When the reaction HfCp(NMe2)3 → C11H22HfN3* + H* (by C-H scission; HfCp(NMe2)3 = (cyclopentadienyl)tris(dimethylamido)hafnium) at a full inhibitor layer of 1,3-dimethylimidazol-2-ylidene (bound by IMe → C5H7N2* + ½ H2; 3.8 per nm²), less one molecule per cell, on bare (0001) face of ruthenium (1.57 nm² periodic slab model) is calculated with r²SCAN+rVV10, the Bader atomic charge of the C atom taking part in the reaction, at the transition state is 0.50 e and the Bader atomic charge of the H atom taking part in the reaction, at the transition state is -0.21 e.